DFT results

gallium mononitride (GaN), gallium-site iron adjacent to interstitial beryllium, charge +2, spin 5/2, about Cs symmetry, nucleus: Ga with 4 N at 1.93 to 1.95 Å, 3.21 Å from the atom with the most spin, mean of 2 alike by hybrid DFT (HSE06) (remark: the isotropic part lacks core polarization) → isotropic ⁶⁹Ga hyperfine coupling a 6.70 MHz, axial ⁶⁹Ga hyperfine coupling b (A∥ = a + 2b) 1.12 MHz